DFT results

Pb4FeSb6S14 (P21/c) / optB86b-vdW / spin moment of iron: 0.00 μB
jalpaite CuAg3S2 / HSEsol / formation energy from the elements: -0.15 eV/atom